Calculated properties

Pd<sub>2</sub>NiAu (space group P4/mmm, tetragonal), silver incorporated on the gold sublattice (Ag<sub>Au</sub>), 12.5% Ag by PBEsol => mean density of states in a window of roughly ±0.4 eV centred on E<sub>F</sub> 1.126 states/eV per atom, spin polarisation in the vicinity of the Fermi level -48.99 %, total spin magnetic moment of the cell 10.3 μB, maximum local spin moment 0.855 μB
Ti<sub>4</sub>FeZn (space group P4/mmm, tetragonal), neutral vacant titanium site (Va<sub>Ti</sub>) (13-fold site), 24-atom cell by TM => mean density of states in a window of roughly ±0.4 eV centred on E<sub>F</sub> 1.021 states/eV per atom
Pd<sub>15</sub>AuIn<sub>4</sub> (space group P4/mmm, tetragonal) by r2SCAN+SOC => mean density of states in a window of roughly ±0.4 eV centred on E<sub>F</sub> 0.760 states/eV per atom
SrCu<sub>2</sub>O<sub>3</sub> (space group Cmmm, orthorhombic), indium incorporated on the strontium sublattice (In<sub>Sr</sub>), 1 in 6 by r2SCAN+D3(BJ) => mean density of states in a window of roughly ±0.4 eV centred on E<sub>F</sub> 0.309 states/eV per atom